DFT results

According to PBE, the neutral O vacancy (VO) (site 6 of 6) in WReO6 (Cmmm, No. 65) (24-atom cell) has a density of states within about 0.4 eV of the Fermi level of 0.272 states/eV per atom.
At the PBEsol level, a Sn dopant on an Ir site (SnIr) in rutile-type IrO2 (1 in 8) shows a density of states within about 0.4 eV of the Fermi level of 0.450 states/eV per atom.